Computed values

| Compound | Space group | System | Theory | Remark | Result |
|---|---|---|---|---|---|
| VPt4 | I4/m | - | PBEsol | - | elastic constant C33 390.6 GPa; elastic constant C44 144.5 GPa; Poisson's ratio (Hill average) 0.326; longitudinal speed of sound in a polycrystal 4.761 km/s; transverse speed of sound in a polycrystal 2.421 km/s; elastic Debye temperature 331.0 K |
| melanothallite (Cl2Cu2O) | - | S substituting for Cl (S_Cl), 25% S doping | PBEsol | - | density of states within about 0.4 eV of the Fermi level 0.590 states/eV per atom |
| Hf2Pd9Zr | P4/mmm | neutral vacant Pd site (Va_Pd) (site 4 of 4), 24 atoms/cell | r²SCAN | - | mean outward shift of the defect site's first shell of neighbours -0.024 Å; largest shift of a host atom 0.074 Å |
| CuGaN2Ti4 | P-6m2 | neutral vacant Ti site (Va_Ti) (site 1 of 2), 32-atom supercell, elemental reference states | LDA | doubtful: it includes the strain energy of another functional's geometry | formation energy 4.05 eV |
| AlSc2Y | P4/mmm | neutral Sc-on-Al antisite defect (Sc_Al), 32-atom supercell, elemental reference states | LDA | doubtful: it includes the strain energy of another functional's geometry | formation energy 1.38 eV |
| InLa2Rh4Sn3 | P-4m2 | neutral In-on-Sn antisite defect (In_Sn) (5-fold site), 30-atom supercell, elemental reference states | SG4 | doubtful: it includes the strain energy of another functional's geometry | formation energy 0.86 eV |
| Mn2CuCoSe4 | P-42m | - | PBEsol | doubtful | density 5.384 g/cm³; mean distance to the nearest neighbour 2.376 Å; lattice constant a 5.518 Å; lattice constant c 5.552 Å; mean distance from Cu to its 4 nearest neighbours 2.376 Å; mean distance from Mn to its 4 nearest neighbours 2.392 Å |
| Al6AsP5 | C222 | S substituting for As (S_As), 1 in every 6 substituted | LDA | - | theoretical widest gap near the Fermi level 1.346 eV; theoretical gap between filled and empty levels 0.000 eV |
| Al2O9Sr3Zr | P-3m1 | neutral vacant O site (Va_O) (next to 1 Al and 1 Zr), 45 atoms/cell | TM | - | density of states within about 0.4 eV of the Fermi level 0.434 states/eV per atom |
| CaMgSn6 | P4/mmm | Y substituting for Ca (Y_Ca), 1 in every 4 substituted | r²SCAN | - | lattice constant a 4.720 Å; lattice constant c 9.332 Å; mean distance from the doped site to its 12 nearest neighbours 3.335 Å; change in volume per atom -0.381 % |
| C2N2Nb3Ti | R3m | Se substituting for C (Se_C) (next to 3 Nb and 3 Ti), 1 in every 8 substituted | HSE06 | - | density of states within about 0.4 eV of the Fermi level 0.296 states/eV per atom |
| CrHfN3Ti (11-20) | P3m1 | 9.2 Å slab | PBEsol | not the ground state | magnetic moment 0.35 μB per atom |